Computed values

According to revTPSS, KCu4S3 (space group P4/mmm) (remark: doubtful: the average over energy may be far from the value at the Fermi level itself, and can even change the other way) has a DOS near E$_F$ (about ±0.2 eV) of 0.496 states/eV per atom.

According to LDA, 1T-niobium ditelluride (space group No. 164) (-1% uniaxial deformation along [1$\bar{1}$00]) has a DOS near E$_F$ (about ±0.2 eV) of 0.684 states/eV per atom and an average Fermi velocity of 4.299 10⁵ m/s.

At the MS1 level, SnGe2Si5 (space group P3m1) shows a DOS near E$_F$ (about ±0.2 eV) of 0.086 states/eV per atom.

At the GGA-PBEsol level, PtAg$_3$ (space group No. 221) (+1% uniaxial deformation along [001]) shows a DOS near E$_F$ (about ±0.2 eV) of 0.343 states/eV per atom, an average Fermi velocity of 8.389 10⁵ m/s, an E$_{strain}$ of 0.369 meV atom⁻¹ and a tension-positive uniaxial stress of 0.753 GPa.